Si3N4 (amorphous, surface NH2: 4.3 nm⁻², surface NH: 4.3 nm⁻²), etch step (*N)2(*NH)Si(OH) + H2O(g) + H2O(g) → (*N)(*NH)Si(OH)2 + *NH + H2O(g) (H2O breaking the Si-N back bond (to *N), with a second H2O as the proton's relay), site: Si, initial bonds: O 1.64 Å, N 1.71 Å, N 1.79 Å, N 1.86 Å, bond broken: 1.86 Å, cell area: 1.16 nm² | HSE06-D3(BJ)//r²SCAN+rVV10 (remark: one patch of a glass that a learned potential made; one site of one small amorphous model; the surface is metastable, as it has a lower form) | calculated gap of the thin slab with its surface states (before the step): 4.48 eV | highest occupied level of the slab (before the step, relative to vacuum): -5.36 eV | lowest unoccupied level of the slab (before the step, relative to vacuum): -0.88 eV
excess Ga atom in non-crystalline Ni50Ta50, largest-void insertion with ionic relaxation, mean of the per-site values | r2SCAN (remark: not checked against measurements; a learned potential made the glass) | solution energy (against bulk Ga): -0.01 eV
one rhodium atom adsorbed on a 1T-phase HfS2 monolayer | r²SCAN+rVV10 (remark: this method missed its lab check on metal adatoms) | adsorption energy from the free atom (negative if bound): -4.204 eV
beta-gallia (C2/m), Ca-for-Ga substitution complexed with a Cl-for-O substitution (Ca_Ga–Cl_O), lowest-energy configuration for each charge state | DD-r²SCAN (remark: the supercell may bias an open shell's anisotropy; not checked against measurements) | lowest principal value of the elastic dipole (positive if it expands the crystal) (charge +1, Fermi level at the valence band top): 23.5 eV | middle principal value of the elastic dipole (positive if it expands the crystal) (charge +1, Fermi level at the valence band top): 28.8 eV | highest principal value of the elastic dipole (positive if it expands the crystal) (charge +1, Fermi level at the valence band top): 34.8 eV
amorphous InZnO_x (In/Zn = 5/1), In atom (neighbours O at 2.04, 2.10, 2.12, 2.13 and 2.15 Å; nearest metal In at 3.19 Å; 2.6 Å from the defect) at interstitial H (charge +1; as a hydroxyl; nearest metals In at 2.6 Å, In at 2.8 Å, In at 2.9 Å, In at 2.9 Å and In at 3.1 Å) | HSE06 ΔSCF on r²SCAN geometries (remark: not checked against measurements; a learned potential made the glass; without the cell's charged background, about 0.2 eV higher per unit of positive charge) | core-level In 3d binding-energy shift (relative to its element's mean in the defect-free film): 0.03 eV
F diffusion within the Σ5 symmetric tilt grain boundary with (310) boundary plane and [001] tilt axis in fcc Rh | RPBE (remark: the same calculation in r2SCAN missed its lab check) | migration barrier of the pair of substitutional F and a vacancy on Rh sites (along [001]): 0.93 eV | migration barrier of the pair of substitutional F and a vacancy on Rh sites (along [1-30]): 1.14 eV | migration barrier of the interstitial F (along [001]): 1.40 eV | migration barrier of the interstitial F (along [1-30]): 0.93 eV
Zr(CH3O)(MeCp)(CH3) adsorbed on Al-terminated D023-ZrAl3(110) | rev-vdW-DF2 | net Bader charge on the adsorbate: -0.46 e | work function change on adsorption (one adsorbate per 2.45 nm²): -0.44 eV | highest harmonic wavenumber of the adsorbate: 3145 cm-1
amorphous GaZnO_x (Ga/Zn = 5/1), Ga atom (bonded to 5 O at 1.89 to 2.09 Å), pristine, quenched model 8 | LAK on r²SCAN geometries (remark: such values missed their lab check; a learned potential made the glass) | quadrupole coupling C_Q of ⁷¹Ga: -7.3 MHz
reaction Me-amd* → CH3NC(CH3)NCH2* + H* on Al/Cu-terminated η2-CuAl(001) (axes b < c < a), Me-amd: N,N'-dimethylacetamidinate | optB88-vdW//rev-vdW-DF2 (remark: the same calculation in rev-vdW-DF2 missed its lab check) | activation barrier from the adsorbed reactant: 1.75 eV
2×2 adatom structure of clean Ge(111), reaction Ge2H6(g) → Ge2H5* + H* (dissociative adsorption; Ge2H5 goes to the Ge adatom and H to the Ge rest atom) at an adatom and the nearest rest atom (bare Ge and bare Ge), 1.66 nm² surface cell | r²SCAN+rVV10 (remark: not checked against measurements) | adsorption energy before reaction (negative if bound): -0.36 eV | reaction energy (from the separated reactants to the product): -1.18 eV
adsorbed MoCl5 on Mo(321) with preadsorbed Cl at 7.2 atoms/nm², surface cell area 1.11 nm² | RPBE//rev-vdW-DF2 (remark: the same calculation in rev-vdW-DF2 missed its lab check on clean surfaces; the layer rearranges into a higher form than its reference, and a lower one may exist; an adsorbed state may be short-lived; it may split as it lands) | change in adsorption energy from the clean surface (positive if weaker): 5.38 eV
monoclinic zirconium oxide, Si-for-Zr substitution complexed with an O vacancy (Si_Zr–V_O), charge +1, spin 1/2, on the O site with 3 Zr at a mean 2.09 Å, about C1 symmetry, nucleus: Zr with 6 O at 2.03 to 2.29 Å, with the most spin | PBEsol on HSE06 geometries (remark: hardly checked against measurements for such a metal; this charge is never the stable one; much of the isotropic part may be the PAW potential's error; the isotropic part is numerically unsure by about 3 MHz; the orbital term is left out, and may be large; the isotropic part lacks core polarization) | isotropic ⁹¹Zr hyperfine coupling a: -120 MHz